{"formula": "TaRuAgAl", "sg": "F-43m", "xc": "r2SCAN", "heat of formation [eV per atom]": -0.11}
{"formula": "PtV2Te6", "sg": "C2/m", "xc": "rev-vdW-DF2", "heat of formation [eV per atom]": -0.33}
{"formula": "MgZrF6", "sg": "P4/mmm", "xc": "r²SCAN+SOC", "heat of formation [eV per atom]": -3.69}
{"formula": "Cu2MgGeS2Te2", "sg": "C2", "xc": "PBEsol", "heat of formation [eV per atom]": -0.41}
{"formula": "In2Ni3As", "sg": "R-3m", "xc": "r²SCAN+rVV10", "remark": "doubtful: it includes the strain energy of another functional's geometry", "heat of formation [eV per atom]": -0.15}
{"formula": "C12H16NiO2Se8", "sg": "P-1", "xc": "r²SCAN+D3(BJ)", "remark": "doubtful: it includes the strain energy of another functional's geometry", "heat of formation [eV per atom]": -0.04}
{"formula": "Rb4ZrTiSb4", "sg": "I222", "xc": "r2SCAN", "heat of formation [eV per atom]": -0.63}
{"formula": "MgLi2SnS4", "sg": "I-42m", "xc": "WC", "heat of formation [eV per atom]": -1.09}
{"formula": "Nb2In", "sg": "I4/mmm", "xc": "PET-OMAD-S (machine-learned potential)", "heat of formation [eV per atom]": 0.02}
{"formula": "Sc6Ru3Zn3BC2", "sg": "C2/m", "xc": "r2SCAN", "heat of formation [eV per atom]": -0.50}
{"formula": "Hf4IrZn3", "sg": "Pmmm", "xc": "r2SCAN", "heat of formation [eV per atom]": -0.43}
{"formula": "GeTa2Se4", "sg": "C2/m", "xc": "PET-OMat-S (machine-learned potential)", "heat of formation [eV per atom]": -0.60}
{"formula": "Ti2Co3Ga", "sg": "R-3m", "xc": "WC", "heat of formation [eV per atom]": -0.40}
{"formula": "Mg2Al3GaO8", "sg": "R-3m", "xc": "AM05", "remark": "doubtful: it includes the strain energy of another functional's geometry", "heat of formation [eV per atom]": -2.74}
{"formula": "In4As3Sb", "sg": "P-4m2", "xc": "PET-OMAD-S (machine-learned potential)", "heat of formation [eV per atom]": -0.16}
{"formula": "Ba2Cu3O5", "sg": "Immm", "xc": "PBEsol", "heat of formation [eV per atom]": -1.50}